First-principles data

Ru(0001) with adsorbed RuF5 by rev-vdW-DF2 (remark: this method missed its lab check on binding energies) → free energy of adsorption with harmonic vibrational contributions at 200 °C and 10 Pa -3.00 eV, free energy of adsorption with harmonic vibrational contributions at 300 °C and 10 Pa -2.72 eV, free energy of adsorption with harmonic vibrational contributions at 400 °C and 10 Pa -2.43 eV
Mo(321) with adsorbed N2H4 by r2SCAN+rVV10//rev-vdW-DF2 (remark: the same calculation in rev-vdW-DF2 missed its lab check on binding energies) → free energy of adsorption with harmonic vibrational contributions at 200 °C and 10 Pa -0.79 eV, free energy of adsorption with harmonic vibrational contributions at 300 °C and 10 Pa -0.54 eV, free energy of adsorption with harmonic vibrational contributions at 400 °C and 10 Pa -0.29 eV
SiCl2I2 surface species on an MoSi2(112) slab (tetragonal, Si-terminated) by r2SCAN+rVV10//rev-vdW-DF2 (remark: the same calculation in rev-vdW-DF2 missed its lab check on binding energies; an adsorbate has partly split) → free energy of adsorption with harmonic vibrational contributions at 200 °C and 10 Pa 0.49 eV, free energy of adsorption with harmonic vibrational contributions at 300 °C and 10 Pa 0.74 eV, free energy of adsorption with harmonic vibrational contributions at 400 °C and 10 Pa 0.98 eV
Al(CH3CH(CH2)CH3)2(CH2CHCH2) adsorbed on Al/Ir-terminated IrAl(110) by optB88-vdW//rev-vdW-DF2 (remark: the same calculation in rev-vdW-DF2 missed its lab check on binding energies; a pose with a barely broken bond is lower; some starts fell apart, so it may be short-lived) → free energy of adsorption with harmonic vibrational contributions at 200 °C and 10 Pa -1.26 eV, free energy of adsorption with harmonic vibrational contributions at 300 °C and 10 Pa -0.92 eV, free energy of adsorption with harmonic vibrational contributions at 400 °C and 10 Pa -0.58 eV
Ni(111) with adsorbed HCHO by r2SCAN+rVV10//rev-vdW-DF2 (remark: the same calculation in rev-vdW-DF2 missed its lab check on binding energies) → free energy of adsorption with harmonic vibrational contributions at 200 °C and 10 Pa -0.02 eV, free energy of adsorption with harmonic vibrational contributions at 300 °C and 10 Pa 0.24 eV, free energy of adsorption with harmonic vibrational contributions at 400 °C and 10 Pa 0.49 eV
Si2H6 adsorbed on Co/Si-terminated CoSi(100) by rev-vdW-DF2 (remark: this method missed its lab check on binding energies; some starts fell apart, so it may be short-lived) → free energy of adsorption with harmonic vibrational contributions at 200 °C and 10 Pa -1.00 eV, free energy of adsorption with harmonic vibrational contributions at 300 °C and 10 Pa -0.74 eV, free energy of adsorption with harmonic vibrational contributions at 400 °C and 10 Pa -0.48 eV
CH2CHOH adsorbed on W(110) by r2SCAN+rVV10//rev-vdW-DF2 (remark: the same calculation in rev-vdW-DF2 missed its lab check on binding energies) → free energy of adsorption with harmonic vibrational contributions at 200 °C and 10 Pa -1.02 eV, free energy of adsorption with harmonic vibrational contributions at 300 °C and 10 Pa -0.74 eV, free energy of adsorption with harmonic vibrational contributions at 400 °C and 10 Pa -0.46 eV
AlHI2 adsorbed on Al/Rh-terminated RhAl(110) by r2SCAN+rVV10//rev-vdW-DF2 (remark: the same calculation in rev-vdW-DF2 missed its lab check on binding energies; a bond is so stretched that an adsorbate may be little more than its pieces; some starts fell apart, so it may be short-lived) → free energy of adsorption with harmonic vibrational contributions at 200 °C and 10 Pa -2.13 eV, free energy of adsorption with harmonic vibrational contributions at 300 °C and 10 Pa -1.87 eV, free energy of adsorption with harmonic vibrational contributions at 400 °C and 10 Pa -1.61 eV
cyclo[CH2CH2CH2CH2CH2] adsorbed on Cu(111) by optB88-vdW//rev-vdW-DF2 (remark: the same calculation in rev-vdW-DF2 missed its lab check on binding energies) → free energy of adsorption with harmonic vibrational contributions at 200 °C and 10 Pa 0.57 eV, free energy of adsorption with harmonic vibrational contributions at 300 °C and 10 Pa 0.79 eV, free energy of adsorption with harmonic vibrational contributions at 400 °C and 10 Pa 1.02 eV
SiO adsorbed on Si-terminated MnP-type RhSi(011) (axes b < a < c) by rev-vdW-DF2 (remark: this method missed its lab check on binding energies) → free energy of adsorption with harmonic vibrational contributions at 200 °C and 10 Pa -1.74 eV, free energy of adsorption with harmonic vibrational contributions at 300 °C and 10 Pa -1.49 eV, free energy of adsorption with harmonic vibrational contributions at 400 °C and 10 Pa -1.24 eV
Nb(N(CH3)2)5 on Si-terminated NbSi2(10-12) by optB88-vdW//rev-vdW-DF2 (remark: the same calculation in rev-vdW-DF2 missed its lab check on binding energies) → free energy of adsorption with harmonic vibrational contributions at 200 °C and 10 Pa 0.27 eV, free energy of adsorption with harmonic vibrational contributions at 300 °C and 10 Pa 0.56 eV, free energy of adsorption with harmonic vibrational contributions at 400 °C and 10 Pa 0.85 eV
CH2CHCHCH2 adsorbed on θ-CuAl2(001) with Al termination by r2SCAN+rVV10//rev-vdW-DF2 (remark: the same calculation in rev-vdW-DF2 missed its lab check on binding energies) → free energy of adsorption with harmonic vibrational contributions at 200 °C and 10 Pa -0.56 eV, free energy of adsorption with harmonic vibrational contributions at 300 °C and 10 Pa -0.26 eV, free energy of adsorption with harmonic vibrational contributions at 400 °C and 10 Pa 0.03 eV